First-principles data

CsRbSnBr4Cl2 (No. 119); DFT-PBE (remark: doubtful); direction-averaged hole mass m_h (harmonic mean): 1.281 mₑ
Ge2SnN4 (I-42d); RPBE (remark: doubtful); direction-averaged hole mass m_h (harmonic mean): 2.129 mₑ
Sb2Se2Te (R-3m); r²SCAN+D4; direction-averaged hole mass m_h (harmonic mean): 0.299 mₑ
BaCaCu4O4 (No. 119); DFT (r2SCAN); direction-averaged hole mass m_h (harmonic mean): 3.693 mₑ